Calculated properties

## NH₂CH₂CH₂NH* → NH₂CH₂CH₂N* + H* on Al/Ni-terminated NiAl(110)
rev-vdW-DF2 results
remark: this method missed its lab check
activation energy from the adsorbed reactant: 0.97 eV

## the reaction H2* → 2 H* on Mo(110) precovered with 12.5 CO per nm², 1.12 nm² cell
optB88-vdW//rev-vdW-DF2 results
remark: the same calculation in rev-vdW-DF2 missed its lab check on clean surfaces' barriers
activation energy from the adsorbed reactant: 0.98 eV
Ea of the reverse step, with the products adsorbed apart as the reference: 1.12 eV
ETS − E(gas-phase reactant): 0.92 eV

## CCHCHCHC* → CHCHCHC* + C* on O-precovered Ru(0001) (9.8 O/nm²), supercell area of 1.02 nm²
rev-vdW-DF2 results
remark: this method missed its lab check on clean surfaces' barriers; the barrier may be too low, as DFT didn't follow the whole path
activation energy from the adsorbed reactant: 2.66 eV
Ea of the reverse step, with the products adsorbed apart as the reference: 1.13 eV
ETS(covered) − ETS(clean), both relative to the gas phase: 2.66 eV

## MoOCl₄(ads) → MoOCl₃(ads) + Cl(ads) on tetragonal MoSi₂(110) (Mo/Si termination)
r²SCAN+rVV10//rev-vdW-DF2 results
remark: the same calculation in rev-vdW-DF2 missed its lab check; it probably has a faster way to split
activation energy from the adsorbed reactant: 0.10 eV
ETS − E(gas-phase reactant): -5.06 eV

## the reaction CH3N* → CH2N* + H* on Si-terminated C54-TiSi2(111)
optB88-vdW//rev-vdW-DF2 results
remark: the same calculation in rev-vdW-DF2 missed its lab check
activation energy from the adsorbed reactant: 1.18 eV

## CH₃CCHC* → CH₂CCHC* + H* on the Al-terminated θ-CuAl₂(001) surface
RPBE//rev-vdW-DF2 results
remark: the surface itself rearranges
activation energy from the adsorbed reactant: 1.19 eV

## *CH₂CH(O)CHCH → *CH₂CH(O)CHC + *H over Ir(111)
r²SCAN+rVV10//rev-vdW-DF2 results
remark: the same calculation in rev-vdW-DF2 missed its lab check
activation energy from the adsorbed reactant: 0.11 eV

## *CH₃CO → *CH₃C + *O over Rh(211)
RPBE//rev-vdW-DF2 results
activation energy from the adsorbed reactant: 1.47 eV

## surface reaction cyclo[CH(SiI₂)CHCHCHCH](ads) → cyclo[CH(SiI)CHCHCHCH](ads) + I(ads) on NiSi(111) with mixed Ni/Si termination
RPBE//rev-vdW-DF2 results
remark: the top lies below the separated reactants or products
activation energy from the adsorbed reactant: -0.08 eV

## Mo(NH₃)F₃* → Mo(NH₂)F₃* + H* on the Mo/N-terminated β-Mo₂N(001) surface
r²SCAN+rVV10//rev-vdW-DF2 results
remark: the same calculation in rev-vdW-DF2 missed its lab check; may include the slab's own magnetism
activation energy from the adsorbed reactant: 0.50 eV